* MnCo4Ga3 in Pmmm, +2.4% biaxial strain in the (100) plane: GGA-PBEsol (remark: doubtful) energy relative to the unstrained cell 8.064 meV/atom
* SnAg2MgSe4 in I-42m, under biaxial strain of -0.75% in the (110) plane: GGA-PBEsol energy relative to the unstrained cell 0.692 meV/atom, mean in-plane stress, positive in tension -0.511 GPa
* Ti3MoN4 in R-3m, +1% biaxial strain in the (0001) plane: GFN1-xTB (tight binding) energy relative to the unstrained cell 2.006 meV/atom, mean in-plane stress, positive in tension 2.635 GPa
* 87R-carborundum, under biaxial strain of +0.8% in the (0001) plane: r²SCAN energy relative to the unstrained cell 2.525 meV/atom, mean in-plane stress, positive in tension 4.823 GPa
* Ga2TeS in P-3m1, under uniaxial strain of +0.8% in the [1-100] direction: r²SCAN+D3(BJ) energy relative to the unstrained cell 0.406 meV/atom, uniaxial stress, positive in tension 0.722 GPa
* Hf2CAs in P63/mmc, under biaxial strain of -2% in the (0001) plane: PET-MAD-S 1.6 (machine-learned potential) energy relative to the unstrained cell 12.29 meV/atom, mean in-plane stress, positive in tension -6.465 GPa
* Ga2STe2 in Imm2, under biaxial strain of -1.5% in the (100) plane: r²SCAN energy relative to the unstrained cell 3.511 meV/atom, mean in-plane stress, positive in tension -1.210 GPa
* SbAs5S3Se6 in Cm, under uniaxial strain of +1.5% in the [100] direction: PET-OMAD-S+D3(BJ) (machine-learned potential) energy relative to the unstrained cell 0.925 meV/atom, uniaxial stress, positive in tension 0.955 GPa
* BaSbAs2 in C2/m, [010]–[100] shear strain: +2.25%: PET-OMAD-S (machine-learned potential) energy relative to the unstrained cell 1.218 meV/atom, shear stress 0.598 GPa
* Cu4TaMg in F-43m, +1.5% biaxial strain in (001), no Poisson relaxation: PET-MAD-S 1.6 (machine-learned potential) energy relative to the unstrained cell 5.533 meV/atom, mean in-plane stress, positive in tension 4.243 GPa
* SrMn7O12 in Im-3, -3% biaxial strain in the (001) plane, other dimensions held: SevenNet-0 (machine-learned potential) energy relative to the unstrained cell 18.71 meV/atom, mean in-plane stress, positive in tension -10.22 GPa
* Fe2Sb3 in R-3c, under biaxial strain of +0.75% in the (0001) plane: GGA-PBEsol energy relative to the unstrained cell 0.985 meV/atom, mean in-plane stress, positive in tension 1.149 GPa
* tantalum monophosphide (TaP) in I41md, under biaxial strain of +1.5% in the (100) plane: vdW-DF-cx energy relative to the unstrained cell 6.887 meV/atom, mean in-plane stress, positive in tension 4.736 GPa
* GaIn2La3 in P-3m1, under biaxial strain of -0.8% in the (11-20) plane: MACE-MPA-0 (machine-learned potential) energy relative to the unstrained cell 1.046 meV/atom, mean in-plane stress, positive in tension -0.720 GPa
* chalcopyrite copper indium ditelluride, +2% biaxial strain in (001), no Poisson relaxation: r²SCAN energy relative to the unstrained cell 7.367 meV/atom, mean in-plane stress, positive in tension 1.951 GPa
* InAuNi2 in P4/mmm, under biaxial strain of +1.5% in the (100) plane: MACE-MPA-0 (machine-learned potential) energy relative to the unstrained cell 3.627 meV/atom, mean in-plane stress, positive in tension 2.538 GPa
* CsAs4N3O6 in P6/mmm, [1-100]–[11-20] shear strain: +1.8%: GAM energy relative to the unstrained cell 0.691 meV/atom, shear stress 0.640 GPa
* NbHfSrNaO6 in F-43m, under biaxial strain of +3% in the (001) plane: GGA-PBEsol energy relative to the unstrained cell 28.38 meV/atom, mean in-plane stress, positive in tension 11.16 GPa
* double perovskite NbLaCa2O6, under uniaxial strain of -0.5% in the [001] direction: PET-MAD-S 1.6 (machine-learned potential) energy relative to the unstrained cell 0.143 meV/atom, uniaxial stress, positive in tension -0.649 GPa
* InGeP in P3m1, under biaxial strain of -1.5% in the (0001) plane: r²SCAN energy relative to the unstrained cell 5.656 meV/atom, mean in-plane stress, positive in tension -2.381 GPa
* hcp aluminium in P63/mmc, [0001]–[11-20] shear strain: +3.6%: LAK (remark: doubtful: the k-mesh, or the interpolation on it, may be too coarse) energy relative to the unstrained cell 2.760 meV/atom, shear stress 1.202 GPa
* SrCd2As2 in P-3m1, +1.6% uniaxial strain along [0001]: r²SCAN energy relative to the unstrained cell 1.312 meV/atom, uniaxial stress, positive in tension 1.179 GPa
* silver tetracyanoborate (AgBC4N4) in P-43m, [001] axis strained by +1.6%, remaining dimensions unchanged: GGA-PBEsol energy relative to the unstrained cell 0.463 meV/atom, uniaxial stress, positive in tension 0.710 GPa
* HfZrIr6B in F-43m, -1.5% biaxial strain in the (001) plane: SevenNet-0 (machine-learned potential) energy relative to the unstrained cell 7.384 meV/atom, mean in-plane stress, positive in tension -5.506 GPa
* GaIn7Se4S4 in P3m1, under uniaxial strain of -1.5% in the [0001] direction: PET-OMat-S+D3(BJ) (machine-learned potential) energy relative to the unstrained cell 0.724 meV/atom, uniaxial stress, positive in tension -0.597 GPa
* CdPbSTe in R3m, under biaxial strain of +1.5% in the (0001) plane: MACE-MPA-0 (machine-learned potential) energy relative to the unstrained cell 2.495 meV/atom, mean in-plane stress, positive in tension 0.949 GPa
* silicon(IV) oxide (SiO2) in P6322, under uniaxial strain of -1.6% in the [0001] direction: non-SCC DFTB (tight binding) energy relative to the unstrained cell 2.674 meV/atom, uniaxial stress, positive in tension -3.595 GPa
* hexagonal diamond elemental silicon in P63/mmc, under biaxial strain of -2.4% in the (11-20) plane: LDA energy relative to the unstrained cell 15.52 meV/atom, mean in-plane stress, positive in tension -5.254 GPa
* ZnCoBa2O2S2 in P3m1, under biaxial strain of +3.6% in the (0001) plane: MACE-MPA-0 (machine-learned potential) energy relative to the unstrained cell 16.45 meV/atom, mean in-plane stress, positive in tension 3.166 GPa
* TiRbBr3 in P63/mmc, under biaxial strain of -1.6% in the (11-20) plane: PET-OMat-S (machine-learned potential) energy relative to the unstrained cell 1.577 meV/atom, mean in-plane stress, positive in tension -0.463 GPa
* C3H9ClSi in P21/m, [001]–[010] shear strain: +1.8%: r²SCAN+D3(BJ) energy relative to the unstrained cell 0.038 meV/atom, shear stress 0.064 GPa
* Ti2S3 in R-3, -1.5% uniaxial strain along [11-20]: PET-OMAD-S (machine-learned potential) energy relative to the unstrained cell 1.485 meV/atom, uniaxial stress, positive in tension -1.815 GPa